Simulation summary

## bare Cu(100) surface, ordered monolayer of the thiol C11H24S (R-SH → RS* + ½ H2, R = undecyl), molecules packed at 5.26 per nm², 2 to a cell
optB88-vdW on rev-vdW-DF2 geometries results
remark: not checked against measurements; noisy by about 0.05 eV
substrate work function before coating: 4.83 eV

## bare Mo(110) surface, ordered monolayer of the sulfonic acid C8H18O3S (R-SO3H → RSO3* + ½ H2, R = octyl), molecules packed at 4.09 per nm², 2 to a cell
optB88-vdW on rev-vdW-DF2 geometries results
remark: not checked against measurements; noisy by about 0.05 eV
substrate work function before coating: 4.85 eV